Simulation summary

Q: What does rev-vdW-DF2 give for TaF5 adsorbed on bare NiAl(110) (coverage 1.08 per nm², intact) (remark: the same calculation in r2SCAN+rVV10 missed its lab check; counts from the monomer, though the vapour can be largely dimers)?
A: The E_slab+ads − E_slab − E_ads,free is -1.39 eV.

Task: estimate the DD-r2SCAN result for Se on Si's site in zinc-blende SiGe in F-43m (an ordered alloy, net spin 0 μB at charge +2 and 1 μB at charge +1).
Answer: transition level ε(2+/1+) measured from the VBM 0.35 eV and transition level ε(2+/1+) measured down from the CBM 0.75 eV